[PET-OMAD-S (machine-learned potential)] ordered In0.5Ga0.5P [Cm, #8]: energy of mixing from GaP and InP in the P63mc structure = 8.073 meV/atom
[revPBE] Li2AuP [P63/mmc, #194], magnesium-for-gold substitution (Mg_Au), 12.5% Mg-doped: density of states within about 0.4 eV of the Fermi level = 0.105 states/eV per atom